Calculated properties

Q: What does r2SCAN+D3(BJ) give for MgBa$_{2}$S$_{2}$BrCl (I4mm)?
A: The E$_{mix}$ (ref. Ba$_{2}$MgS$_{2}$Br$_{2}$ and Ba$_{2}$MgS$_{2}$Cl$_{2}$, both I4/mmm) is 1.537 meV per atom.